DFT results

Compound  Symmetry  System  Method  Remark  Result
hexagonal AuGaHf  P-62m, No. 189  -  PBEsol  -  density of states within about 0.2 eV of the Fermi level 0.584 states/eV per atom; shear modulus (Hill average) 40.17 GPa; Young's modulus (Hill average) 110.2 GPa; elastic constant C11 208.4 GPa; elastic constant C12 119.9 GPa; elastic constant C13 130.7 GPa
hexagonal FePtSi  P63/mmc, No. 194  -  PBEsol+SOC  -  density of states within about 0.2 eV of the Fermi level 0.913 states/eV per atom; largest spin moment on one atom 2.358 μB; largest orbital moment on one atom, in size 0.048 μB
Nb5Pd  Cmmm  -  r2SCAN  -  density of states within about 0.2 eV of the Fermi level 0.808 states/eV per atom
CuO  P42/mmc  +2.25% biaxial strain in the (110) plane, other dimensions held  optB86b-vdW  -  density of states within about 0.2 eV of the Fermi level 0.566 states/eV per atom; mean Fermi velocity 2.923 10⁵ m/s; energy relative to the unstrained cell 11.67 meV/atom; mean in-plane stress, positive in tension 7.763 GPa
tetragonal Br5IrTl2  P4/mmm, No. 123  -  r2SCAN  doubtful: the cells may be in different spin or electronic states, so their differences needn't come from the stated change  density of states within about 0.2 eV of the Fermi level 0.604 states/eV per atom
NiIr5  Cmmm  -  r2SCAN  -  density of states within about 0.2 eV of the Fermi level 1.243 states/eV per atom
Zr6CrAs2  P-62m  at 5 GPa  MS-PBEl  -  density of states within about 0.2 eV of the Fermi level 0.779 states/eV per atom
monoclinic Ir4MnRu  P2/m, No. 10  -  rev-vdW-DF2  -  density of states within about 0.2 eV of the Fermi level 0.944 states/eV per atom; spin polarisation near the Fermi level 7.37 %; largest spin moment on one atom 1.819 μB